DFT results

formula, symmetry, method, remark, adsorption energy of H less that of N by r2SCAN [eV]
tetragonal Ta2ZnGa2Al3, P-4m2, r²SCAN, +0.54 eV on another face, 1.39